Simulation summary

## Pb3HfZr2O9 (#156)
PBEsol results
lattice parameter along the a axis: 5.852 Å
cell length c: 7.276 Å
crystallographic density Dx: 8.671 g/cm^3
mean nearest-neighbour distance: 2.108 Å
shortest Hf nearest-neighbour distance: 2.018 Å
longest Hf–X distance (X = first-shell neighbor): 2.140 Å

## Sn4GeSi3 (#160), (0001) in-plane biaxial strain of -1%
PBEsol results
lattice parameter along the a axis: 4.182 Å
cell length c: 42.52 Å
crystallographic density Dx: 4.887 g/cm^3
mean nearest-neighbour distance: 2.548 Å
shortest Ge nearest-neighbour distance: 2.506 Å
longest Ge–X distance (X = first-shell neighbor): 2.646 Å

## eta2-AlCu (#12), (001) in-plane biaxial strain of -1.2%
LDA results
lattice parameter along the a axis: 11.70 Å
b-axis length: 3.975 Å
cell length c: 6.805 Å
crystallographic density Dx: 5.750 g/cm^3
mean nearest-neighbour distance: 2.410 Å
shortest Al nearest-neighbour distance: 2.345 Å
measured: unstrained AlCu (η, C2/m): density = 5.31 g/cm³

## wurtzite CdSe (#186)
LDA results
lattice parameter along the a axis: 4.260 Å
cell length c: 6.960 Å
crystallographic density Dx: 5.812 g/cm^3
mean nearest-neighbour distance: 2.608 Å
shortest Se nearest-neighbour distance: 2.608 Å
longest Se–X distance (X = first-shell neighbor): 2.612 Å
measured: a = 4.298, c = 7.002 Å (wurtzite, 298 K, X-ray diffraction), density = 5.74 g/cm³ (300 K)

## SrAl2HfO6 (#44), (001) in-plane biaxial strain of +1.6%
PBE results
lattice parameter along the a axis: 5.463 Å
b-axis length: 7.629 Å
cell length c: 5.205 Å
crystallographic density Dx: 6.370 g/cm^3
mean nearest-neighbour distance: 1.977 Å
shortest Sr nearest-neighbour distance: 2.321 Å

## MgZnTe2 (#156), (0001) in-plane biaxial strain of +0.8%
PBEsol results
lattice parameter along the a axis: 4.436 Å
cell length c: 7.261 Å
crystallographic density Dx: 4.629 g/cm^3
mean nearest-neighbour distance: 2.679 Å
shortest Te nearest-neighbour distance: 2.638 Å
longest Te–X distance (X = first-shell neighbor): 2.800 Å

## Ba3ZnMnO6 (#167)
PBE+U results
lattice parameter along the a axis: 10.20 Å
cell length c: 11.26 Å

## Tl2CuVO4 (#4)
PBE+U results
lattice parameter along the a axis: 6.490 Å
b-axis length: 6.080 Å
cell length c: 8.108 Å
∠(a, c) of the conventional cell: 98.90 °

## KCoO2 (#67), (110) in-plane biaxial strain of +1%
PBEsol results
lattice parameter along the a axis: 5.357 Å
b-axis length: 5.282 Å
cell length c: 7.966 Å
crystallographic density Dx: 3.831 g/cm^3
mean nearest-neighbour distance: 2.036 Å
shortest Co nearest-neighbour distance: 1.740 Å
measured: unstrained KCoO2 (tetragonal, P4/nmm): density = 3.65 g/cm³ (powder, directly measured, not X-ray density)

## GeSnO2 (#99), 2 GPa
PBE+D3(BJ) results
lattice parameter along the a axis: 3.690 Å
cell length c: 4.407 Å
crystallographic density Dx: 6.180 g/cm^3
mean nearest-neighbour distance: 2.119 Å
average nearest-neighbor distance at the 4-coordinate Ge site: 2.087 Å

## ScCuSTe (#25), -1% strain applied along the [001] axis
r2SCAN results
lattice parameter along the a axis: 4.041 Å
b-axis length: 4.817 Å
cell length c: 4.445 Å
crystallographic density Dx: 5.146 g/cm^3
mean nearest-neighbour distance: 2.460 Å
shortest S nearest-neighbour distance: 2.327 Å

## Hg2NiNb2O8 (#15)
PBE+U results
lattice parameter along the a axis: 19.99 Å
b-axis length: 6.285 Å
cell length c: 5.392 Å
∠(a, c) of the conventional cell: 90.70 °